First-principles data

| compound | space group | system | functional | lowest optical phonon at the zone centre (negative if imaginary) [cm⁻¹] |
|---|---|---|---|---|
| CaInVF6 | P312 | -2.25% uniaxial strain along [0001] | DFT-r2SCAN | 47.81 |